1. pseudomorphic V on the (111) surface of fcc Co: RPBE (remark: the same calculation in r2SCAN+rVV10 missed its lab check on wetting; a layer relaxed to another structure in this method) energy per atom to bury the first monolayer under the substrate's top layer -0.31 eV
2. pseudomorphic Co on Mo(110): PBEsol (remark: the same calculation in r2SCAN+rVV10 missed its lab check on wetting; a layer relaxed to another structure in this method) energy per atom to bury the first monolayer under the substrate's top layer 0.35 eV